When the reaction MoH(C5H5)2* + H2 → MoH2(C5H5)2* + H* (with that H on an atom that held the fragment) on TiN(111), with a full layer of O in the places of the next N, and H on one O in three, carrying the product of O-H* + MoCp2H2 → O-MoH(C5H5)2* + H2 (0.93 nm² cell) is calculated with optB88-vdW//r2SCAN+rVV10 (remark: not checked against measurements; a product has no bond to the surface, and might desorb; other bonds change too; the precursor's own reaction is doubtful; the reference surface relaxed to a lower form), the ΔE_rxn (separated reactants → adsorbed products, surface annealed) is -1.49 eV.